Relaxed structures from a DFT study of Pt on Sn's site in SnO2 (P42/mnm)

They can include metastable forms and reference structures, such as a clean host or a free molecule. Learned potentials proposed many of the starting structures, and made any amorphous part.

A periodic cell (O80PtSn39, charge +1, net moment 1 μB), relaxed in HSE06:
120
Lattice="9.5091 -4.7546 -6.3757 -4.7546 -9.5091 6.3757 -9.5091 4.7546 -6.3757" pbc="T T T"
O 0.892 -0.891 -11.212
O 1.438 -3.275 -9.574
O -1.449 -1.454 -9.559
Sn 0 0.001 -9.559
O -3.272 1.439 -9.574
O -3.841 -5.698 -7.961
O -0.932 -3.846 -7.965
O 3.834 -3.831 -7.977
Sn -2.379 -2.379 -7.962
Sn 2.374 -2.377 -7.969
O -3.83 -0.922 -7.97
O 0.92 -0.921 -7.973
O -5.667 0.927 -7.973
O -3.385 -8.138 -6.376
O -1.497 -6.252 -6.376
O 3.299 -6.209 -6.376
Sn -4.76 -4.751 -6.376
Sn -0.008 -4.765 -6.376
Sn 4.746 -4.75 -6.376
O -3.301 -3.304 -6.376
O 1.452 -3.304 -6.376
O 6.208 -3.3 -6.376
O -6.211 -1.454 -6.376
O -1.453 -1.458 -6.376
Sn -4.752 0 -6.376
Sn 0 0.001 -6.376
O -8.05 1.457 -6.376
O -3.296 1.458 -6.376
O -5.647 -8.617 -4.837
O -0.943 -8.594 -4.791
O 3.844 -8.582 -4.783
Sn -7.138 -7.128 -4.791
Sn -2.382 -7.135 -4.758
Sn 2.377 -7.131 -4.781
Sn 7.136 -7.127 -4.758
O -3.841 -5.698 -4.791
O 0.91 -5.681 -4.783
O 5.697 -5.668 -4.791
O -5.676 -3.837 -4.778
O -0.932 -3.846 -4.786
O 3.834 -3.831 -4.775
Sn -7.132 -2.377 -4.781
Sn -2.379 -2.379 -4.789
Sn 2.374 -2.377 -4.782
O -8.588 -0.916 -4.778
O -3.83 -0.922 -4.782
O 0.92 -0.921 -4.778
O -5.668 0.926 -4.779
Sn -7.125 2.374 -4.791
O -1.482 -10.947 -3.198
Sn -0.007 -9.505 -3.188
Sn 4.756 -9.513 -3.187
O -3.305 -8.054 -3.183
O 1.453 -8.053 -3.19
O 6.214 -8.057 -3.18
O -6.193 -6.233 -3.199
O -1.459 -6.205 -3.18
O 3.301 -6.209 -3.19
Sn -9.516 -4.75 -3.188
Sn -4.753 -4.758 -3.189
Sn 4.761 -4.757 -3.188
Sn -0.001 -4.749 -3.187
O -8.056 -3.299 -3.185
O -3.295 -3.302 -3.196
O 1.438 -3.275 -3.177
O -10.968 -1.451 -3.196
O -6.208 -1.455 -3.186
O -1.449 -1.454 -3.193
Sn -9.511 0.005 -3.189
Sn -4.748 -0.003 -3.188
Sn 0 0.001 -3.192
O -3.272 1.44 -3.177
Sn 2.371 -11.882 -1.584
O 0.913 -10.434 -1.597
O -5.675 -8.587 -1.598
O -0.925 -8.585 -1.594
O 3.833 -8.592 -1.598
Sn -7.129 -7.13 -1.594
Sn -2.376 -7.129 -1.586
Sn 2.377 -7.131 -1.595
O -8.589 -5.676 -1.601
O -3.822 -5.662 -1.589
O 0.921 -5.67 -1.597
O -10.452 -3.839 -1.585
O -5.665 -3.827 -1.593
O -0.913 -3.81 -1.585
Sn -11.891 -2.381 -1.617
Sn -7.132 -2.377 -1.595
Sn -2.373 -2.372 -1.617
Sn 2.384 -2.38 -1.584
O -8.599 -0.926 -1.593
O -3.812 -0.914 -1.585
O 0.892 -0.891 -1.539
O -1.459 -10.966 0
O 3.295 -10.964 0
Sn -0.003 -9.508 0
O -3.302 -8.05 0
O 1.456 -8.054 0
O -10.963 -6.208 0
O -6.206 -6.204 0
O -1.453 -6.203 0
Sn -9.501 -4.758 0
Sn 0.006 -4.757 0
Sn -4.746 -4.743 0
O -8.054 -3.299 0
O -3.258 -3.256 0
O -1.37 -1.37 0
Pt 0 0.001 0
O 0.913 -10.434 1.597
O -5.675 -8.587 1.598
O -0.925 -8.585 1.594
Sn -7.129 -7.13 1.594
Sn -2.376 -7.129 1.586
O -8.589 -5.676 1.601
O -3.822 -5.662 1.59
O -0.913 -3.81 1.585
O -1.483 -10.947 3.198
O -3.305 -8.054 3.183
O -6.193 -6.233 3.199
O -5.647 -8.617 4.837

A periodic cell (O80PtSn39), relaxed in HSE06:
120
Lattice="9.5091 -4.7546 -6.3757 -4.7546 -9.5091 6.3757 -9.5091 4.7546 -6.3757" pbc="T T T"
O 0.898 -0.898 -11.193
O 1.438 -3.285 -9.571
O -1.453 -1.452 -9.555
Sn 0 0.001 -9.571
O -3.279 1.446 -9.569
O -3.832 -5.677 -7.969
O -0.931 -3.84 -7.967
O 3.829 -3.83 -7.973
Sn -2.383 -2.376 -7.968
Sn 2.369 -2.379 -7.97
O -3.837 -0.918 -7.967
O 0.919 -0.921 -7.973
O -5.678 0.933 -7.974
O -3.334 -8.088 -6.376
O -1.476 -6.238 -6.376
O 3.299 -6.209 -6.376
Sn -4.754 -4.755 -6.376
Sn -0.013 -4.765 -6.376
Sn 4.753 -4.751 -6.376
O -3.303 -3.298 -6.376
O 1.447 -3.303 -6.376
O 6.204 -3.294 -6.376
O -1.457 -1.455 -6.376
O -6.214 -1.449 -6.376
Sn -4.76 0.012 -6.376
Sn 0 0.001 -6.376
O -8.049 1.449 -6.376
O -3.295 1.46 -6.376
O -5.653 -8.61 -4.817
O -0.923 -8.593 -4.782
O 3.838 -8.585 -4.783
Sn -2.396 -7.154 -4.781
Sn -7.119 -7.142 -4.791
Sn 2.377 -7.131 -4.781
Sn 7.151 -7.108 -4.781
O -3.831 -5.677 -4.783
O 0.917 -5.677 -4.783
O 5.678 -5.669 -4.782
O -5.672 -3.83 -4.78
O -0.931 -3.84 -4.785
O 3.829 -3.83 -4.779
Sn -7.132 -2.377 -4.782
Sn -2.383 -2.376 -4.784
Sn 2.369 -2.379 -4.781
O -8.591 -0.923 -4.78
O -3.837 -0.917 -4.785
O 0.919 -0.921 -4.779
O -5.678 0.933 -4.778
Sn -7.145 2.389 -4.791
O -1.475 -10.954 -3.193
Sn 0 -9.512 -3.187
Sn 4.763 -9.505 -3.189
O -3.301 -8.056 -3.179
O 1.458 -8.056 -3.189
O 6.214 -8.045 -3.194
O -6.193 -6.223 -3.195
O -1.459 -6.217 -3.194
O 3.297 -6.207 -3.189
Sn -9.509 -4.757 -3.189
Sn -4.746 -4.751 -3.188
Sn -0.008 -4.757 -3.188
Sn 4.755 -4.75 -3.187
O -8.052 -3.301 -3.187
O -3.295 -3.29 -3.182
O 1.439 -3.285 -3.181
O -10.969 -1.463 -3.183
O -6.212 -1.452 -3.187
O -1.453 -1.452 -3.197
Sn -9.517 -0.003 -3.188
Sn -4.754 0.004 -3.19
Sn 0 0.001 -3.181
O -3.28 1.446 -3.183
Sn 2.39 -11.897 -1.586
O 0.924 -10.441 -1.598
O -5.673 -8.587 -1.597
O -0.917 -8.59 -1.591
O 3.837 -8.585 -1.596
Sn -7.124 -7.129 -1.595
Sn -2.372 -7.132 -1.592
Sn 2.377 -7.131 -1.594
O -8.583 -5.678 -1.597
O -3.823 -5.668 -1.591
O 0.918 -5.678 -1.596
O -10.432 -3.839 -1.594
O -5.672 -3.831 -1.593
O -0.923 -3.831 -1.593
Sn -11.906 -2.4 -1.595
Sn -7.132 -2.377 -1.595
Sn -2.358 -2.353 -1.595
Sn 2.365 -2.365 -1.586
O -8.592 -0.922 -1.593
O -3.831 -0.914 -1.594
O 0.898 -0.899 -1.559
O -1.46 -10.968 0
O 3.295 -10.956 0
Sn 0.006 -9.52 0
O -3.297 -8.053 0
O 1.46 -8.059 0
O -10.958 -6.214 0
O -6.201 -6.205 0
O -1.452 -6.21 0
Sn -9.507 -4.757 0
Sn 0 -4.753 0
Sn -4.741 -4.743 0
O -8.053 -3.299 0
O -3.278 -3.27 0
O -1.42 -1.42 0
Pt 0 0.001 0
O 0.924 -10.441 1.598
O -5.673 -8.587 1.596
O -0.917 -8.59 1.591
Sn -7.124 -7.129 1.594
Sn -2.372 -7.132 1.592
O -8.583 -5.678 1.597
O -3.823 -5.668 1.591
O -0.923 -3.831 1.593
O -1.475 -10.954 3.193
O -3.301 -8.056 3.178
O -6.193 -6.223 3.195
O -5.653 -8.61 4.817

A periodic cell (O80PtSn39, charge +1, net moment 1 μB), relaxed in DD-r2SCAN (24.3% exact exchange):
120
Lattice="9.4416 -4.7208 -6.343 -4.7208 -9.4416 6.343 -9.4416 4.7208 -6.343" pbc="T T T"
O 0.889 -0.888 -11.152
O 1.426 -3.254 -9.525
O -1.437 -1.443 -9.51
Sn 0 0 -9.509
O -3.251 1.427 -9.525
O -3.812 -5.66 -7.919
O -0.927 -3.817 -7.925
O 3.806 -3.803 -7.936
Sn -2.361 -2.363 -7.921
Sn 2.357 -2.361 -7.928
O -3.8 -0.918 -7.929
O 0.916 -0.917 -7.932
O -5.629 0.921 -7.932
O -3.359 -8.079 -6.343
O -1.482 -6.204 -6.343
O 3.278 -6.164 -6.343
Sn -4.727 -4.717 -6.343
Sn -0.009 -4.732 -6.343
Sn 4.712 -4.717 -6.343
O -3.28 -3.283 -6.343
O 1.439 -3.283 -6.343
O 6.164 -3.28 -6.343
O -6.164 -1.443 -6.343
O -1.44 -1.446 -6.343
Sn -4.718 -0.001 -6.343
Sn 0 0 -6.343
O -7.996 1.445 -6.343
O -3.274 1.445 -6.343
O -5.61 -8.554 -4.809
O -0.938 -8.531 -4.767
O 3.814 -8.52 -4.758
Sn -7.087 -7.078 -4.766
Sn 2.36 -7.081 -4.756
O -3.812 -5.66 -4.766
O 0.906 -5.643 -4.758
O 5.658 -5.631 -4.767
O -5.638 -3.809 -4.754
O -0.927 -3.817 -4.761
O 3.806 -3.803 -4.75
Sn -7.081 -2.36 -4.756
Sn -2.361 -2.362 -4.765
Sn 2.357 -2.361 -4.757
O -8.524 -0.912 -4.754
O -3.8 -0.918 -4.757
O 0.916 -0.917 -4.754
O -5.629 0.921 -4.754
Sn -7.075 2.357 -4.766
Sn -2.363 -7.084 -4.734
Sn 7.084 -7.079 -4.734
O -1.47 -10.868 -3.182
Sn -0.007 -9.438 -3.171
Sn 4.722 -9.446 -3.17
O -3.284 -7.999 -3.167
O 1.44 -7.998 -3.174
O 6.167 -8.003 -3.163
O -6.147 -6.188 -3.182
O -1.447 -6.16 -3.163
O 3.28 -6.164 -3.174
Sn -9.449 -4.717 -3.172
Sn -4.72 -4.726 -3.173
Sn -0.001 -4.716 -3.17
Sn 4.728 -4.724 -3.171
O -8.001 -3.278 -3.169
O -3.274 -3.282 -3.179
O 1.426 -3.254 -3.161
O -10.888 -1.439 -3.179
O -6.161 -1.443 -3.169
O -1.437 -1.443 -3.175
Sn -9.442 0.005 -3.173
Sn -4.714 -0.003 -3.172
Sn 0 0 -3.177
O -3.251 1.427 -3.161
Sn 2.354 -11.799 -1.576
O 0.909 -10.363 -1.589
O -5.637 -8.525 -1.589
O -0.921 -8.523 -1.586
O 3.803 -8.53 -1.589
Sn -7.078 -7.08 -1.585
Sn -2.36 -7.079 -1.578
Sn 2.36 -7.081 -1.586
O -8.526 -5.639 -1.592
O -3.794 -5.625 -1.581
O 0.917 -5.632 -1.589
O -10.379 -3.811 -1.576
O -5.627 -3.799 -1.585
O -0.909 -3.782 -1.576
Sn -11.805 -2.363 -1.609
Sn -7.081 -2.36 -1.586
Sn -2.357 -2.358 -1.609
Sn 2.367 -2.363 -1.576
O -8.535 -0.922 -1.585
O -3.783 -0.91 -1.576
O 0.889 -0.888 -1.534
O -1.447 -10.887 0
O 3.275 -10.887 0
Sn -0.003 -9.441 0
O -3.281 -7.996 0
O 1.443 -7.999 0
O -10.884 -6.161 0
O -6.16 -6.158 0
O -1.441 -6.158 0
Sn -9.433 -4.725 0
Sn -4.712 -4.71 0
Sn 0.006 -4.724 0
O -7.999 -3.278 0
O -3.239 -3.237 0
O -1.362 -1.362 0
Pt 0 0 0
O 0.908 -10.363 1.589
O -5.637 -8.525 1.589
O -0.921 -8.523 1.586
Sn -7.078 -7.08 1.586
Sn -2.36 -7.079 1.578
O -8.526 -5.639 1.593
O -3.794 -5.625 1.582
O -0.909 -3.782 1.577
O -1.47 -10.868 3.182
O -3.283 -7.999 3.168
O -6.147 -6.188 3.182
O -5.61 -8.554 4.809

A periodic cell (O80PtSn39), relaxed in DD-r2SCAN (24.3% exact exchange):
120
Lattice="9.4416 -4.7208 -6.343 -4.7208 -9.4416 6.343 -9.4416 4.7208 -6.343" pbc="T T T"
O 0.895 -0.896 -11.132
O 1.427 -3.264 -9.521
O -1.442 -1.44 -9.506
Sn 0 0 -9.52
O -3.259 1.434 -9.519
O -3.802 -5.639 -7.928
O -0.926 -3.81 -7.926
O 3.8 -3.801 -7.931
Sn -2.366 -2.36 -7.927
Sn 2.353 -2.363 -7.929
O -3.808 -0.913 -7.926
O 0.914 -0.917 -7.931
O -5.64 0.928 -7.932
O -3.308 -8.028 -6.343
O -1.462 -6.189 -6.343
O 3.277 -6.163 -6.343
Sn -4.72 -4.722 -6.343
Sn -0.013 -4.731 -6.343
Sn 4.719 -4.718 -6.343
O -3.281 -3.277 -6.343
O 1.435 -3.282 -6.343
O 6.158 -3.274 -6.343
O -6.168 -1.438 -6.343
O -1.445 -1.443 -6.343
Sn -4.726 0.011 -6.343
Sn 0 0 -6.343
O -7.995 1.437 -6.343
O -3.274 1.447 -6.343
O -5.616 -8.546 -4.789
O -0.918 -8.53 -4.757
O 3.808 -8.523 -4.758
Sn -7.069 -7.092 -4.765
Sn -2.378 -7.102 -4.756
Sn 2.36 -7.081 -4.756
Sn 7.099 -7.06 -4.756
O -3.802 -5.639 -4.758
O 0.913 -5.639 -4.758
O 5.639 -5.632 -4.757
O -5.635 -3.802 -4.755
O -0.926 -3.81 -4.76
O 3.8 -3.801 -4.754
Sn -7.081 -2.36 -4.757
Sn -2.366 -2.36 -4.759
Sn 2.353 -2.363 -4.757
O -8.528 -0.919 -4.755
O -3.808 -0.913 -4.76
O 0.914 -0.917 -4.755
O -5.64 0.928 -4.754
Sn -7.093 2.371 -4.765
O -1.462 -10.876 -3.176
Sn 0 -9.445 -3.17
Sn 4.728 -9.439 -3.172
O -3.279 -8.001 -3.163
O 1.445 -8.001 -3.172
O 6.168 -7.991 -3.176
O -6.148 -6.177 -3.178
O -1.447 -6.172 -3.176
O 3.276 -6.161 -3.172
Sn -9.442 -4.724 -3.173
Sn -4.713 -4.718 -3.171
Sn -0.008 -4.724 -3.172
Sn 4.721 -4.717 -3.17
O -7.997 -3.28 -3.171
O -3.274 -3.27 -3.166
O 1.427 -3.264 -3.164
O -10.889 -1.451 -3.166
O -6.166 -1.441 -3.171
O -1.442 -1.44 -3.18
Sn -9.449 -0.003 -3.171
Sn -4.721 0.004 -3.173
Sn 0 0 -3.165
O -3.259 1.434 -3.166
Sn 2.372 -11.813 -1.577
O 0.919 -10.369 -1.589
O -5.635 -8.524 -1.588
O -0.913 -8.528 -1.583
O 3.807 -8.522 -1.587
Sn -7.074 -7.079 -1.586
Sn -2.355 -7.082 -1.584
Sn 2.36 -7.081 -1.585
O -8.521 -5.64 -1.588
O -3.795 -5.631 -1.583
O 0.913 -5.64 -1.587
O -10.36 -3.81 -1.585
O -5.634 -3.803 -1.585
O -0.919 -3.803 -1.585
Sn -11.82 -2.382 -1.586
Sn -7.081 -2.36 -1.586
Sn -2.343 -2.339 -1.586
Sn 2.348 -2.35 -1.577
O -8.529 -0.918 -1.585
O -3.803 -0.911 -1.585
O 0.895 -0.896 -1.554
O -1.447 -10.888 0
O 3.274 -10.878 0
Sn 0.005 -9.452 0
O -3.276 -7.998 0
O 1.447 -8.004 0
O -10.88 -6.167 0
O -6.156 -6.159 0
O -1.44 -6.165 0
Sn -9.44 -4.723 0
Sn -4.708 -4.71 0
Sn -0.001 -4.72 0
O -7.998 -3.278 0
O -3.259 -3.252 0
O -1.413 -1.413 0
Pt 0 0 0
O 0.919 -10.369 1.59
O -5.635 -8.524 1.588
O -0.913 -8.528 1.583
Sn -7.074 -7.079 1.587
Sn -2.355 -7.082 1.584
O -8.521 -5.64 1.589
O -3.795 -5.631 1.583
O -0.919 -3.803 1.585
O -1.462 -10.875 3.177
O -3.279 -8.001 3.163
O -6.148 -6.177 3.179
O -5.616 -8.546 4.789

A periodic cell (O80PtSn39, charge +1, net moment 1 μB), relaxed in r2SCAN:
120
Lattice="9.5192 -4.7596 -6.4013 -4.7596 -9.5192 6.4013 -9.5192 4.7596 -6.4013" pbc="T T T"
O 0.897 -0.896 -11.252
O 1.438 -3.279 -9.613
O -1.45 -1.455 -9.598
Sn 0 0 -9.594
O -3.276 1.438 -9.612
O -3.844 -5.702 -7.993
O -0.933 -3.849 -7.998
O 3.838 -3.834 -8.009
Sn -2.38 -2.382 -7.995
Sn 2.377 -2.381 -8.001
O -3.832 -0.925 -8.002
O 0.923 -0.924 -8.004
O -5.673 0.928 -8.005
O -3.373 -8.131 -6.401
O -1.491 -6.253 -6.401
O 3.304 -6.215 -6.401
Sn -4.765 -4.755 -6.401
Sn -0.008 -4.77 -6.401
Sn 4.75 -4.756 -6.401
O -3.305 -3.308 -6.401
O 1.453 -3.309 -6.401
O 6.215 -3.306 -6.401
O -6.216 -1.455 -6.401
O -1.453 -1.459 -6.401
Sn -4.755 -0.002 -6.401
Sn 0 0 -6.401
O -8.06 1.457 -6.401
O -3.3 1.458 -6.401
O -5.657 -8.623 -4.851
O -0.942 -8.602 -4.81
O 3.845 -8.591 -4.802
Sn -7.147 -7.134 -4.81
Sn -2.384 -7.143 -4.78
Sn 2.38 -7.139 -4.8
Sn 7.144 -7.136 -4.78
O -3.844 -5.703 -4.809
O 0.915 -5.687 -4.801
O 5.702 -5.677 -4.81
O -5.684 -3.841 -4.798
O -0.933 -3.848 -4.805
O 3.838 -3.834 -4.794
Sn -7.139 -2.38 -4.8
Sn -2.38 -2.382 -4.808
Sn 2.377 -2.381 -4.801
O -8.595 -0.919 -4.797
O -3.832 -0.925 -4.8
O 0.923 -0.924 -4.798
O -5.673 0.927 -4.798
Sn -7.132 2.375 -4.81
O -1.483 -10.958 -3.211
Sn -0.007 -9.515 -3.2
Sn 4.761 -9.523 -3.199
O -3.31 -8.064 -3.196
O 1.454 -8.063 -3.202
O 6.219 -8.066 -3.194
O -6.198 -6.24 -3.212
O -1.46 -6.212 -3.194
O 3.306 -6.215 -3.203
Sn -9.526 -4.755 -3.2
Sn -4.758 -4.763 -3.202
Sn -0.001 -4.756 -3.199
Sn 4.767 -4.764 -3.201
O -8.066 -3.304 -3.198
O -3.3 -3.307 -3.207
O 1.438 -3.279 -3.189
O -10.979 -1.453 -3.207
O -6.213 -1.456 -3.199
O -1.45 -1.455 -3.205
Sn -9.521 0.004 -3.202
Sn -4.753 -0.004 -3.2
Sn 0 0 -3.208
O -3.276 1.439 -3.19
Sn 2.372 -11.894 -1.591
O 0.914 -10.447 -1.603
O -5.682 -8.596 -1.603
O -0.928 -8.594 -1.601
O 3.835 -8.601 -1.604
Sn -7.136 -7.138 -1.6
Sn -2.38 -7.137 -1.593
Sn 2.38 -7.139 -1.601
O -8.597 -5.685 -1.607
O -3.827 -5.671 -1.596
O 0.924 -5.678 -1.603
O -10.461 -3.843 -1.591
O -5.674 -3.832 -1.6
O -0.916 -3.816 -1.592
Sn -11.903 -2.383 -1.621
Sn -7.139 -2.38 -1.601
Sn -2.376 -2.376 -1.621
Sn 2.388 -2.385 -1.59
O -8.605 -0.928 -1.599
O -3.817 -0.917 -1.591
O 0.897 -0.896 -1.55
O -1.459 -10.977 0
O 3.301 -10.976 0
Sn -0.005 -9.517 0
O -3.307 -8.061 0
O 1.456 -8.064 0
O -10.974 -6.213 0
O -6.212 -6.21 0
O -1.454 -6.211 0
Sn -9.51 -4.763 0
Sn 0.005 -4.764 0
Sn -4.752 -4.749 0
O -8.063 -3.304 0
O -3.268 -3.267 0
O -1.387 -1.388 0
Pt 0 0 0
O 0.913 -10.447 1.604
O -5.682 -8.596 1.603
O -0.928 -8.594 1.601
Sn -7.136 -7.138 1.6
Sn -2.38 -7.137 1.594
O -8.597 -5.685 1.608
O -3.827 -5.671 1.597
O -0.916 -3.817 1.592
O -1.484 -10.957 3.211
O -3.31 -8.064 3.197
O -6.198 -6.24 3.212
O -5.657 -8.623 4.851
